First-principles data

pristine (100) surface of TiN, reaction WCl5 → WCl4* + Cl* at a full inhibitor layer of acetylacetone (enol) (bound by Hacac → C5H7O2* + ½ H2; 3.4 per nm²), less one molecule per cell,, 1.78 nm² cell, gas at 10 Pa
functional: transition-state theory on rev-vdW-DF2//r2SCAN+rVV10
remark: not checked against measurements; from a constrained structure, not a true saddle; its electronic state is in doubt; with estimated vibrations
log10 of the backward rate constant (s⁻¹) at 400 °C: 2.7

hydrogen interstitial (H_i) in a-In-Ga-Zn-O with In:Ga:Zn = 1:3:2, charge +1, as a hydroxyl whose O is bonded to Ga at 1.92 Å, In at 2.18 Å, with the next O 2.0 Å from H
functional: r2SCAN meta-GGA
remark: a learned potential made the glass; this method's wavenumbers just missed their lab check
harmonic O–H stretch wavenumber: 3454 cm^-1
r(O–H): 0.980 Å
Bader atomic charge of H: 0.61 e

alpha-quartz silica (P3_221, No. 154), Ge-P pair (GeSi–PSi), charge 0, spin 1/2, about C1 symmetry, nucleus: Si with 4 O at 1.60 to 1.62 Å, 3.19 Å from the atom with the most spin
functional: HSE06 hybrid DFT
remark: this charge is never the stable one; the isotropic part lacks core polarization
isotropic ²⁹Si hyperfine parameter A_iso: -31.6 MHz
anisotropic ²⁹Si hyperfine constant b (A∥ = a + 2b): -1.76 MHz

Rh on W's site in free-standing monolayer 2H-WSe2
functional: r2SCAN+rVV10
remark: a lower bound, as the guest's own compounds aren't counted; not checked against measurements
formation energy at q = 0 under tungsten-rich conditions with face-centered cubic rhodium as the Rh source: 2.80 eV
formation energy at q = 0 under selenium-rich conditions with face-centered cubic rhodium as the Rh source: 1.18 eV

hcp Ti (30-34)[1-210] symmetric tilt grain boundary
functional: r2SCAN meta-GGA
remark: not checked against measurements; r2SCAN puts another bulk phase lower
work of separation per unit area: 3.25 J/m2

H-covered GaN(0001)-2×2 with N adatoms, neutral Ge atom on Ga's site, 1.05 nm² cell
functional: rev-vdW-DF2//r2SCAN+rVV10
remark: r2SCAN+rVV10 missed its lab check; the polar slab has an unscreened field
segregation energy from the fifth atomic layer to the top atomic layer (a covered site) (negative if favourable): -0.48 eV
segregation energy from the fifth atomic layer to the top atomic layer (a site that bears an adatom) (negative if favourable): -0.27 eV
relative energy of the impurity in the third vs. the fifth atomic layer (negative if the third is more stable): -0.23 eV

CHCCHCCCH/Ru(10-11) adsorption system
functional: rev-vdW-DF2
d_min(C–Ru), adsorbate C to surface Ru: 2.07 Å
C-H bond length of the adsorbed species: 1.10 Å
maximum C-C bond length within the adsorbate: 1.45 Å

amorphous In-Ga-Zn oxide (In:Ga:Zn = 2:1:3), O atom (neighbours Ga at 1.86 Å (which has 4 O), In at 2.16 Å (5 O), In at 2.23 Å (6 O), In at 2.33 Å (6 O); 2.77 Å from the defect) at an O vacancy (charge +1; the missing O was bonded to 2 In, 1 Ga and 1 Zn; nearest metals Ga at 1.8 Å, In at 2.3 Å, In at 2.4 Å, Zn at 2.5 Å and Ga at 3.2 Å)
functional: LAK on r2SCAN geometries
remark: a learned potential made the glass; it may ionize in a larger cell; this form is never the stable one in HSE06
integrated s spin density within the atom's PAW sphere: 0.006 electrons
p spin population ρp inside the atom's PAW sphere: 0.037 electrons

diamond cubic Si (Fd-3m), Ga on Si's site next to interstitial F, charge 0, atom: Si with 1 F at 1.66 Å and 3 Si at 2.33 Å, 1.7 Å from the defect
functional: r2SCAN ΔSCF
remark: such values missed their lab check; one k-point can split like atoms by about 0.3 eV; the frozen core may make Si's shifts 10 to 20% too large
change in silicon 2p binding energy from its perfect-crystal value: 1.13 eV
initial-state contribution to the Si 2p core-level shift relative to the perfect crystal: 0.88 eV
final-state relaxation contribution to the Si 2p BE shift from the perfect-lattice value: 0.25 eV

gaseous Sn(CH2Ph)Cl3⁺, doublet, cation of: (benzyl)trichlorotin
functional: ωB97X-D3(BJ)
ZPE: 3.335 eV

reconstructed fluorinated wurtzite ZnO(10-10) surface bearing F, after adsorption of 4.5 HF molecules per nm², 1.34 nm² cell
functional: r2SCAN+rVV10
remark: a rebuilt layer, which a real surface needn't reach
VBM of the upper half of the slab vs. vacuum: -7.17 eV
E_CBM − E_vac for the slab's top half: -5.15 eV

diamond (carbon), B in an interstitial position (B_i), in the growth that favours it most, with chemical potentials relative to the elements of -0.19 eV for B
functional: r2SCAN with HSE06 band edges
remark: a lower state may be missing; not checked against measurements
E_form at the VBM (q = +1): 9.65 eV